DFT results

TaHfLaO$_{6}$ (space group P-31c), conduction electrons by HSE06 + SOC => Seebeck coefficient S at room temperature and doping concentration 1e+18 cm⁻³ -729 μV K⁻¹, Seebeck coefficient S at room temperature and doping concentration 1e+19 cm⁻³ -531 μV K⁻¹, Seebeck coefficient S at room temperature and doping concentration 1e+20 cm⁻³ -335 μV K⁻¹, Seebeck coefficient S at room temperature and doping concentration 1e+21 cm⁻³ -154 μV K⁻¹
BiGaCo$_{2}$Nb$_{2}$ (space group I-42d), conduction electrons by HSE06 + SOC => Seebeck coefficient S at room temperature and doping concentration 1e+18 cm⁻³ -583 μV K⁻¹, Seebeck coefficient S at room temperature and doping concentration 1e+19 cm⁻³ -387 μV K⁻¹, Seebeck coefficient S at room temperature and doping concentration 1e+20 cm⁻³ -204 μV K⁻¹, Seebeck coefficient S at room temperature and doping concentration 1e+21 cm⁻³ -61 μV K⁻¹
Sn$_{3}$Rh$_{9}$Y$_{3}$Si$_{2}$ (space group P-62m), conduction electrons by r2SCAN + SOC (remark: The undoped crystal's own electrons and holes change the coefficient by 10 μV/K or more up to 10²¹ per cm³ at 300 K, up to 10²¹ at 600 K and up to 10²¹ at 900 K, and the second set's often at heavier doping and lower temperature too. Those values hang on the overlap, and on giving electrons and holes the same relaxation time. HSE06 gives these bands no gap) => Seebeck coefficient S at room temperature and doping concentration 1e+18 cm⁻³ -6 μV K⁻¹, Seebeck coefficient S at room temperature and doping concentration 1e+20 cm⁻³ -8 μV K⁻¹
hexagonal Ge2Sb2Te5 (space group P-3m1), holes by HSE06 + SOC => Seebeck coefficient S at room temperature and doping concentration 1e+21 cm⁻³ 33 μV K⁻¹
CaBaSi (space group Pnma), conduction electrons by HSE06 + SOC => Seebeck coefficient S at room temperature and doping concentration 1e+21 cm⁻³ -33 μV K⁻¹
cubic TiS$_{2}$, free holes by HSE06 + SOC => Seebeck coefficient S at room temperature and doping concentration 1e+18 cm⁻³ 386 μV K⁻¹, Seebeck coefficient S at room temperature and doping concentration 1e+19 cm⁻³ 229 μV K⁻¹, Seebeck coefficient S at room temperature and doping concentration 1e+20 cm⁻³ 100 μV K⁻¹, Seebeck coefficient S at room temperature and doping concentration 1e+21 cm⁻³ 44 μV K⁻¹
Ge$_{5}$Te$_{4}$Se (space group C2/m), conduction electrons by r2SCAN + SOC (remark: The undoped crystal's own electrons and holes change the coefficient by 10 μV/K or more up to 10¹⁸ per cm³ at 300 K, up to 10¹⁹ at 600 K and up to 10²⁰ at 900 K, and the second set's often at heavier doping and lower temperature too. Those values, of which some even have their sign reversed, hang on the gap, and on giving electrons and holes the same relaxation time. r2SCAN usually makes a gap too narrow. HSE06 gives these bands a gap of 0.27 eV) => Seebeck coefficient S at room temperature and doping concentration 1e+19 cm⁻³ -240 μV K⁻¹, Seebeck coefficient S at room temperature and doping concentration 1e+21 cm⁻³ -63 μV K⁻¹
RbBrO3 (space group R3m), holes by HSE06 + SOC => Seebeck coefficient S at room temperature and doping concentration 1e+18 cm⁻³ 587 μV K⁻¹, Seebeck coefficient S at room temperature and doping concentration 1e+19 cm⁻³ 390 μV K⁻¹, Seebeck coefficient S at room temperature and doping concentration 1e+20 cm⁻³ 201 μV K⁻¹, Seebeck coefficient S at room temperature and doping concentration 1e+21 cm⁻³ 67 μV K⁻¹
PtRb$_{2}$Cl$_{6}$ (space group Fm-3m), free holes by HSE06 + SOC => Seebeck coefficient S at room temperature and doping concentration 1e+18 cm⁻³ 741 μV K⁻¹, Seebeck coefficient S at room temperature and doping concentration 1e+19 cm⁻³ 543 μV K⁻¹, Seebeck coefficient S at room temperature and doping concentration 1e+20 cm⁻³ 345 μV K⁻¹, Seebeck coefficient S at room temperature and doping concentration 1e+21 cm⁻³ 150 μV K⁻¹
C$_{16}$H$_{8}$Cl$_{2}$Cu$_{2}$N$_{4}$O$_{2}$ (space group P-1), free holes by r2SCAN + SOC (remark: The undoped crystal's own electrons and holes change the coefficient by 10 μV/K or more up to 10¹⁹ per cm³ at 300 K, up to 10²⁰ at 600 K and up to 10²¹ at 900 K, and the second set's often at heavier doping and lower temperature too. Those values hang on the gap, and on giving electrons and holes the same relaxation time. r2SCAN usually makes a gap too narrow. HSE06 gives these bands a gap of 0.80 eV; The holes are so heavy that they may hop rather than move in bands, which the calculation assumes) => Seebeck coefficient S at room temperature and doping concentration 1e+18 cm⁻³ 17 μV K⁻¹
La$_{5}$O$_{2}$NS$_{4}$ (space group C2/m), free holes by HSE06 + SOC => Seebeck coefficient S at room temperature and doping concentration 1e+21 cm⁻³ 7 μV K⁻¹
La$_{2}$CaO$_{4}$ (space group Pnma), conduction electrons by HSE06 + SOC => Seebeck coefficient S at room temperature and doping concentration 1e+21 cm⁻³ -33 μV K⁻¹
BaMg2Pb2 (space group P4/nmm), electrons by HSE06 + SOC => Seebeck coefficient S at room temperature and doping concentration 1e+18 cm⁻³ -18 μV K⁻¹, Seebeck coefficient S at room temperature and doping concentration 1e+19 cm⁻³ -18 μV K⁻¹, Seebeck coefficient S at room temperature and doping concentration 1e+20 cm⁻³ -14 μV K⁻¹, Seebeck coefficient S at room temperature and doping concentration 1e+21 cm⁻³ -5 μV K⁻¹
Ag$_{6}$SiO$_{8}$Se (space group I4$_{1}$/amd), free holes by r2SCAN + SOC (remark: The undoped crystal's own electrons and holes change the coefficient by 10 μV/K or more up to 10²⁰ per cm³ at 300 K, up to 10²⁰ at 600 K and up to 10²¹ at 900 K, and the second set's often at heavier doping and lower temperature too. Those values, of which some even have their sign reversed, hang on the gap, and on giving electrons and holes the same relaxation time. r2SCAN can close a real gap. HSE06 gives these bands a gap of 0.81 eV) => Seebeck coefficient S at room temperature and doping concentration 1e+19 cm⁻³ -1 μV K⁻¹, Seebeck coefficient S at room temperature and doping concentration 1e+21 cm⁻³ 29 μV K⁻¹
FeRuTe4 (space group P2/m), mobile holes (h⁺) by HSE06 + SOC => Seebeck coefficient S at room temperature and doping concentration 1e+18 cm⁻³ 416 μV K⁻¹, Seebeck coefficient S at room temperature and doping concentration 1e+19 cm⁻³ 224 μV K⁻¹, Seebeck coefficient S at room temperature and doping concentration 1e+20 cm⁻³ 77 μV K⁻¹, Seebeck coefficient S at room temperature and doping concentration 1e+21 cm⁻³ 21 μV K⁻¹
Ba$_{3}$Sb$_{2}$O$_{6}$ (space group P-1), conduction electrons by HSE06 + SOC => Seebeck coefficient S at room temperature and doping concentration 1e+21 cm⁻³ -66 μV K⁻¹